DFT results

When R$\bar{3}$m NaTmS$_{2}$ (10$\bar{1}$4) on top of Cmc2$_{1}$ SrBi$_{2}$Ta$_{2}$O$_{9}$ (100) is calculated with r2SCAN+rVV10, the shortest interatomic distance across the interface is 2.15 angstrom and the interfacial dipole energy is -1.41 eV.

We ran r2SCAN+rVV10 with HSE06 band edges on V(110) on Al2O3(0001) (corundum structure) and found that its n-type Schottky barrier height is 3.89 eV.

We ran r2SCAN+rVV10 with HSE06 band edges on Fm$\bar{3}$m CaF$_{2}$ (110) with a P6/mmm MgB$_{2}$ (10$\bar{1}$1) overlayer (remark: this method failed a lab check: a barrier's change between two metals on one substrate) and found that its n-type Schottky barrier height is 2.91 eV and its p-type Schottky barrier height is 6.58 eV.

When P42/mnm MgF2(110) on Fd-3m Ag2MoO4(110) is calculated with r2SCAN+rVV10 with HSE06 band edges, the ΔE$_{v}$ (MgF$_{2}$ relative to Ag$_{2}$MoO$_{4}$) is -4.04 eV and the ΔE$_{c}$ (MgF$_{2}$ relative to Ag$_{2}$MoO$_{4}$) is 2.09 eV.

When the AlSb$_{0.25}$P$_{0.75}$/Ge$_{0.875}$Si$_{0.125}$ heterojunction on Ge(110) is calculated with HSE06+SOC, the ΔE$_{v}$ (AlSb0.25P0.75 relative to Ge0.875Si0.125) is -0.971 eV, the theoretical bandgap of AlSb0.25P0.75 is 1.540 eV and the theoretical bandgap of Ge0.875Si0.125 is 0.767 eV.

When P$\bar{4}$m2 AlGaAs$_{2}$ (100) [zincblende (110)] on Pmc2$_{1}$ ScAlN$_{2}$ (110) [wurtzite (10-10)] is calculated with r2SCAN+rVV10 with HSE06 band edges, the ΔE$_{v}$ (AlGaAs$_{2}$ relative to ScAlN$_{2}$) is 1.42 eV and the ΔE$_{c}$ (AlGaAs$_{2}$ relative to ScAlN$_{2}$) is -1.04 eV.

When Fm$\bar{3}$m PtIn$_{2}$ (110) on top of P4$_{2}$/nmc HfO$_{2}$ (100) is calculated with r2SCAN+rVV10, the shortest interatomic distance across the interface is 2.24 angstrom and the interfacial dipole energy is 0.68 eV.

When Pnma GaO$_{2}$H (100) with a P6$_{3}$/mmc Ti$_{2}$AlN (10$\bar{1}$0) overlayer is calculated with r2SCAN+rVV10 with HSE06 band edges (remark: this method failed a lab check: a barrier's change between two metals on one substrate), the n-type Schottky barrier height is 0.46 eV and the p-type Schottky barrier height is 5.07 eV.

We ran r2SCAN+rVV10 on P4$_{1}$2$_{1}$2 SiO$_{2}$ (101) on top of R$\bar{3}$m Ca$_{2}$PI (0001) and found that its work of separation is 1.48 J/m^2, its shortest interatomic distance across the interface is 2.15 angstrom and its interfacial dipole energy is 1.89 eV.

When ScH$_{2}$/β-Ga$_{2}$O$_{3}$ (010) is calculated with DFT (r2SCAN), the interface energy is -1.32 J/m^2.

When substitutional B on the Ge/Si site at the NiSi$_{0.5}$Ge$_{0.5}$(010)/Si$_{0.5}$Ge$_{0.5}$(001) interface (1.62×10¹⁴ per cm²) is calculated with DFT (r2SCAN) (remark: an idealized interface; this method failed its lab check), the interfacial segregation energy relative to bulk Si$_{0.5}$Ge$_{0.5}$ is -0.92 eV, the interfacial segregation energy relative to bulk NiSi$_{0.5}$Ge$_{0.5}$ is -0.90 eV and the dopant energy in bulk NiSi$_{0.5}$Ge$_{0.5}$ relative to bulk Si$_{0.5}$Ge$_{0.5}$ is -0.01 eV.

When ZnSe0.875Te0.125/Hg0.25Mg0.75S on InP(001) is calculated with HSE06+SOC, the ΔE$_{c}$ (Hg$_{0.25}$Mg$_{0.75}$S relative to ZnSe$_{0.875}$Te$_{0.125}$) is -0.191 eV, the ΔE$_{v}$ (ZnSe$_{0.875}$Te$_{0.125}$ relative to Hg$_{0.25}$Mg$_{0.75}$S) is 1.078 eV, the theoretical bandgap of ZnSe$_{0.875}$Te$_{0.125}$ is 1.868 eV and the theoretical bandgap of Hg$_{0.25}$Mg$_{0.75}$S is 2.755 eV.

When Pn$\bar{3}$m Ag$_{2}$O (100) on P4$_{2}$/mnm TiO$_{2}$ (100) is calculated with r2SCAN+rVV10 with HSE06 band edges, the ΔE$_{v}$ (Ag$_{2}$O relative to TiO$_{2}$) is 1.00 eV and the ΔE$_{c}$ (Ag$_{2}$O relative to TiO$_{2}$) is -1.34 eV.

We ran r2SCAN+rVV10 on P4$_{2}$/nmc ZrO$_{2}$ (001) on top of Fdd2 Au$_{2}$O$_{3}$ (110) and found that its shortest interatomic distance across the interface is 1.96 angstrom and its interfacial dipole energy is 0.40 eV.

We ran HSE06+SOC on the Ge/Hg$_{0.4375}$Zn$_{0.4375}$Cd$_{0.125}$S heterojunction on Ge(110) (remark: this method failed a lab check: barrier for electrons) and found that its ΔE$_{c}$ (Hg$_{0.4375}$Zn$_{0.4375}$Cd$_{0.125}$S relative to Ge) is -0.512 eV.

When Fm$\bar{3}$m Pt (110) on top of C2/m Ga$_{2}$O$_{3}$ (100) is calculated with r2SCAN+rVV10 (remark: this method failed a lab check: work of separation), the work of separation is 1.09 J/m^2.

We ran r2SCAN+rVV10 with HSE06 band edges on R3m MoS2(0001) on Immm CsO(010) and found that its ΔE$_{v}$ (MoS$_{2}$ relative to CsO) is -0.17 eV and its ΔE$_{c}$ (MoS$_{2}$ relative to CsO) is -1.99 eV.

We ran r2SCAN+rVV10 on Fd-3m LaNi2(110) on Pnma Ca2Ge(011) and found that its shortest interatomic distance across the interface is 2.35 angstrom and its interfacial dipole energy is -0.06 eV.

When LaS/SiGe (110) is calculated with r2SCAN with HSE06 band edges (remark: this method failed its lab check), the n-type Schottky barrier height is 0.93 eV and the p-type Schottky barrier height is 0.10 eV.

When TiB$_{2}$/Si (111) is calculated with DFT (r2SCAN), the interface energy is 2.06 J/m^2.

We ran r2SCAN+rVV10 with HSE06 band edges on Ia$\bar{3}$d Y$_{3}$Al$_{5}$O$_{12}$ (110) on Pnma LaLuO$_{3}$ (001) and found that its ΔE$_{v}$ (Y$_{3}$Al$_{5}$O$_{12}$ relative to LaLuO$_{3}$) is -0.82 eV and its ΔE$_{c}$ (Y$_{3}$Al$_{5}$O$_{12}$ relative to LaLuO$_{3}$) is -1.13 eV.

We ran r2SCAN+rVV10 on P4$_{1}$2$_{1}$2 Ti$_{5}$Si$_{4}$ (101) on top of R$\bar{3}$c Ni$_{3}$C (10$\bar{1}$4) and found that its work of separation is 4.44 J/m^2, its shortest interatomic distance across the interface is 2.19 angstrom and its contact potential difference Φ(Ti$_{5}$Si$_{4}$) − Φ(Ni$_{3}$C) is 0.41 eV.

When the Zn$_{0.9375}$Mg$_{0.0625}$S$_{0.3125}$Se$_{0.6875}$/Ge heterojunction on GaAs(110) is calculated with HSE06+SOC (remark: this method failed a lab check: barrier for electrons), the ΔE$_{c}$ (Ge relative to Zn$_{0.9375}$Mg$_{0.0625}$S$_{0.3125}$Se$_{0.6875}$) is -0.040 eV.

When Fm$\bar{3}$m TiC (100) on top of P6$_{3}$mc CdS (10$\bar{1}$0) is calculated with r2SCAN+rVV10 (remark: this method failed a lab check: work of separation), the work of separation is 0.72 J/m^2.